Computed values

r²SCAN predicts that Cl at the Σ13 (510)[001] symmetric tilt grain boundary in bcc Mo (most stable interstitial site, one solute atom per 0.76 nm²) (remark: this method missed its lab check) has a segregation energy from a substitutional site in bulk Mo (negative if bound) of -2.33 eV.
RPBE gives Re at the Mo(001)/TiN(001) coincidence interface (areal solute density 1/0.79 nm⁻², commensurate 8:9 surface cells, θ = 45°, ε(TiN) = -0.7%, -0.7%) (remark: not checked against measurements; an idealized interface, with no sites tried inside the TiN) a segregation energy from a substitutional site in bulk Mo (negative if bound) (most stable site) of -0.66 eV.
r²SCAN gives Sn at the Mo/β-Si₃N₄ coincidence phase boundary, (110) plane of Mo against (0001) plane of β-Si₃N₄ (solute on an Mo site 1.1 Å from the interface, one per 1.05 nm², 15:2 cell match, 19.5° rotation, Si₃N₄ strain 3.6% and 1.5%) (remark: not checked against measurements; an idealized interface, with no sites tried inside the Si3N4) a segregation energy from a substitutional site in bulk Mo (negative if bound) of -0.22 eV.
PBEsol predicts that Si segregant at the Ta-terminated Mo(110)/WC-type TaN(0001) coincidence interface (areal solute density 1/1.05 nm⁻², commensurate 15:14 surface cells, θ = 0.4°, ε(TaN) = 1.4%, -0.7%) (remark: not checked against measurements; an idealized interface, with no sites tried inside the TaN) has a segregation energy from a substitutional site in bulk Mo (negative if bound) (most stable site) of -0.35 eV.
r²SCAN predicts that Cl at the coincidence boundary between Mo (110) and 3C-SiC (111) terminated by Si (most compressed Mo site substituted (one solute per 0.84 nm²), 6:5 commensurate cells, misorientation 19.5°, SiC strains 2.3% and 0.2%) (remark: not checked against measurements; an idealized interface, with no sites tried inside the SiC) has a segregation energy from a substitutional site in bulk Mo (negative if bound) of -0.73 eV.
PBEsol gives interfacial F at coincident Mo(110)/Ti(0001) (one solute atom per 1.05 nm², with Ti strained 1.4% and -0.6% to fit a 15:14 surface-cell match at 0.4° rotation) (remark: not checked against measurements; an idealized interface, with no sites tried inside the Ti; the partner has distorted; a lower, rearranged form isn't counted) a segregation energy from a substitutional site in bulk Mo (negative if bound) (most stable site) of -4.83 eV.